rev-vdW-DF2 gives O₂ adsorbed on the Ru(0001) surface precovered with 2.9 × 10^14 PF₃/cm² (1.02 nm² cell) (remark: an adsorbed state may be short-lived) a net Bader charge on the adsorbate of -0.89 e, a work function change on adsorption of 0.13 eV and a highest harmonic wavenumber of the adsorbate of 544 cm-1.